Formula & Case & Functional & d$_{min}$(B-Mo) [angstrom] & Bader charge on the boron solute [e] & GB expansion along the plane normal, referenced to the clean GB [angstrom] \\
\hline
B at the Σ3 (110) twist grain boundary in bcc Mo & interstitial, 1.19 solute atoms per nm² & DFT-r2SCAN & 2.08 & -1.12 & 0.07 \\